First-principles data

In experiments on Hf3N4 (cubic (c-Hf3N4), I-43d), the density is 13.06 g/cm³. With r2SCAN, we obtain for spinel trihafnium tetranitride a density of 10.63 g/cm³, an energy above competing phases of 17 meV/atom and a cohesive energy of 7.32 eV/atom.

With r2SCAN+rVV10, we obtain for the (111) surface plane of cubic Cu$_2$OZr$_3$ [P4$_1$32] a surface energy of 1.89 J/m².

With r2SCAN, we obtain for orthorhombic Cd$_3$SSe$_2$ [Cmc2$_1$] an energy of formation of -0.78 eV per atom.

With r2SCAN's bands fitted to HSE06's (with spin-orbit coupling), we obtain for tetragonal K$_2$MgSnTe$_4$ [I$\bar{4}$2m] a band gap of the bands used, in HSE06 with spin-orbit coupling of 1.47 eV.

Calculations on tetragonal As$_2$CuSb [I$\bar{4}$2d] with r2SCAN yield a shear modulus of 31 GPa and a Young's modulus of 80 GPa.

Calculations on tetragonal OSZn$_2$ [I$\bar{4}$2d] with AMSET without the carriers' screening of phonons (r2SCAN's bands fitted to HSE06's, with spin-orbit coupling) yield a mobility of holes at 900 K by AMSET of 1 cm²/(V s), a peak power factor with holes at 900 K by AMSET of 7.0 μW/(cm K²), a Seebeck coefficient with 10¹⁹ holes per cm³ at 900 K by AMSET of 570 μV/K, a peak figure of merit with holes at 900 K for an assumed lattice of 0.47, a mobility of holes at 900 K by AMSET along the second-best axis of 1 cm²/(V s) and a rate at which polar phonons scatter holes in the pure crystal at 900 K of 529.8 per ps.

With r2SCAN+DMFT at 600 K with a fixed double counting, paramagnetic, with an assumed rate for phonons, we obtain for hexagonal Ge$_6$Mn$_6$Zr [P6/mmm] a resistivity at 600 K by DMFT of 156 μΩ cm and a paramagnet's Seebeck coefficient at 600 K by DMFT of -4 μV/K.

Calculations on orthorhombic O$_7$SrV$_3$ [Pmmn] with HSE06 yield a theoretical band gap of 3.71 eV.